DFT results

We ran r2SCAN+rVV10 on a bilayer of α-In2Se3-type In2S3 (fourfold side up) on α-In2Se3-type In2S3 (fourfold side down) with its upper layer shifted 5/12 of the cell's long diagonal from AbBcA AcBbA stacking (at +4% biaxial strain, sites lettered from the bottom, anions in capitals, AbBcA BaCcB is at 1/3) (remark: not checked against measurements) and found that its total energy relative to the AbBcA BaCcB stacking is 15.50 meV per unit cell, its interlayer spacing d (between the facing atomic planes) is 2.952 Å and its ΔV (top vacuum − bottom vacuum) is -13.3 mV.